r2SCAN+rVV10 predicts that bis(N,N'-diisopropylacetamidinato)manganese adsorbed on bare Cu(111) (adsorbed as the whole molecule, 0.67 per square nanometre) (remark: partly dissociated, with a bond stretched by over 18%) has an E_def(surface) of 0.26 eV, an adsorbate contribution to the deformation energy of 2.87 eV, an interaction energy (E_int) of the distorted fragments, adsorbate and surface of -5.07 eV and a ΔEc,nl on adsorption (nonlocal dispersion term) of -1.55 eV.